Computed values

Calculations on W substituting for Co at the Σ3 (112)[1-10] symmetric tilt grain boundary in fluorite CoSi2 (substituting on the most open Co site, one solute atom per 1.04 nm²) with r2SCAN (remark: not checked against measurements) yield a segregation energy from its most stable form, off the lattice sites beside an empty Co site, in bulk CoSi2 (negative if bound) of -1.22 eV.